Calculated properties

At the r2SCAN meta-GGA level, interstitial Cl in trigonal Bi$_{2}$Mg$_{4}$O$_{9}$ (P$\bar{3}$c1) shows a binding energy for single-Cl insertion of -4.28 eV, a relaxation volume of one Cl interstitial of 24.1 Å³ and a change in total magnetic moment of the cell on adding one Cl atom of 0.99 Bohr magnetons. According to r2SCAN meta-GGA, interstitial Cl in wolframite-type NbO$_{4}$Sc (P2/c) (remark: with the framework broken) has a binding energy for single-Cl insertion of -4.02 eV. According to r2SCAN meta-GGA, interstitial Cl in hexagonal CCoN$_{2}$ (P6$_{3}$/mmc) (remark: with the framework broken) has a binding energy for single-Cl insertion of -3.18 eV. At the r2SCAN meta-GGA level, interstitial Cl in Fe6GaB2 (Immm) shows a binding energy for single-Cl insertion of -3.95 eV, a relaxation volume of one Cl interstitial of 23.5 Å³ and a change in total magnetic moment of the cell on adding one Cl atom of 0.82 Bohr magnetons.